Computed values

1. CrPCl (P-6m2): DFT-LDA density of states within about 0.2 eV of the Fermi level 0.776 states/eV per atom, spin polarisation near the Fermi level 56.00 %, largest spin moment on one atom 3.231 μB
2. GeNiPtSi (Pm, no. 6), biaxially strained by +2.4% in the (001) plane: GGA-PBE density of states within about 0.2 eV of the Fermi level 0.336 states/eV per atom, energy relative to the unstrained cell 10.76 meV/atom, mean in-plane stress, positive in tension 4.810 GPa